R-3c Al2O3(01-12) on Fm-3m NbN(100)
functional: r2SCAN+rVV10
remark: an idealized interface; this method failed its lab check
ion-clamped inverse interfacial capacitance Ci⁻¹: -0.1 m²/F
frozen-ion interfacial contribution to the equivalent oxide thickness: 0.0 Å

Fm-3m CoSi2(110) on Pcca BiGaO3(001)
functional: r2SCAN+rVV10
remark: this method failed a lab check: work of separation
W_sep: 1.44 J/m2

GaP(110)–TiNi interface
functional: r2SCAN with HSE06 band edges
remark: this method failed its lab check
n-SBH: 1.11 eV
p-SBH: 1.13 eV

Ni(111) on Sr-ended SrSnO3(010) (orthorhombic perovskite structure)
functional: r2SCAN+rVV10
remark: this method failed a lab check: a work of adhesion's change between two substrates
W_sep: 1.24 J/m2
work of adhesion Wad (at most 2γ_metal): 1.24 J/m2
wetting angle θ: 120 deg

chalcopyrite-type CuPN2(101)/rhombohedral RbTbSe2(10-14) interface
functional: r2SCAN+rVV10
W_sep: 1.39 J/m2
smallest cross-interface atomic separation: 2.27 Å
interfacial dipole shift: 1.00 eV

hexagonal ScAl3C3(0001)/foordite SnNb2O6(100) interface
functional: r2SCAN+rVV10
W_sep: 2.64 J/m2
smallest cross-interface atomic separation: 1.99 Å
interfacial dipole shift: -1.67 eV

Pm-3m HoMg(110) on P63mc AlN(11-20)
functional: r2SCAN+rVV10
remark: this method failed a lab check: work of separation
W_sep: 2.05 J/m2

ilmenite-structured ZnTiO3(0001) with a Mo(110) overlayer
functional: r2SCAN+rVV10
film–substrate separation: 2.00 Å

tetragonal YSi2(101)/tetragonal Tb2O2Te(102)
functional: r2SCAN+rVV10 with HSE06 band edges
remark: this method failed a lab check: a barrier's change between two metals on one substrate; 4f levels left out
n-SBH: 0.23 eV
p-SBH: 1.54 eV

cubic BaF2(111)/fcc Ni(111) interface
functional: r2SCAN+rVV10
remark: this method missed its lab check
optical dielectric constant of the film along the surface normal: 2.30

cubic GaAs(110)/tetragonal AlInAs2(100) [zincblende (110)] heterostructure
functional: r2SCAN+rVV10 with HSE06 band edges
remark: not checked against measurements
band offset VBM(GaAs) − VBM(AlInAs2): 0.18 eV
band offset CBM(GaAs) − CBM(AlInAs2): 0.09 eV

crystalline MoVN2 on amorphous Al2O3 with 4.5 O/nm² between them
functional: r2SCAN with HSE06 band edges
remark: a learned potential made the glass; doubtful
p-SBH: 2.867 eV

tetragonal ZnSiAs2(100)/zinc-blende BeTe(100) heterostructure, coincidence cell 2
functional: r2SCAN+rVV10 with dielectric-dependent hybrid r2SCAN band edges
remark: not checked against measurements
band offset VBM(ZnSiAs2) − VBM(BeTe): -0.04 eV
band offset CBM(ZnSiAs2) − CBM(BeTe): -0.99 eV

monoclinic ScAl3N4(010)/1L MoS2 interface
functional: r2SCAN+rVV10
remark: this method missed its lab check
out-of-plane static permittivity of the film's bulk crystal: 9.08
bulk high-frequency dielectric constant of the film material along the film normal: 4.82

trigonal BaMg2Sb2(0001)/tetragonal InGaAs2(100) [zincblende (110)] heterostructure
functional: r2SCAN+rVV10 with HSE06 band edges
band offset VBM(BaMg2Sb2) − VBM(InGaAs2): 0.00 eV
band offset CBM(BaMg2Sb2) − CBM(InGaAs2): 0.61 eV

trigonal GeO2(10-10)/rhombohedral MnTiO3(01-12) interface
functional: r2SCAN+rVV10
W_sep: 2.65 J/m2
smallest cross-interface atomic separation: 1.74 Å
interfacial dipole shift: 0.15 eV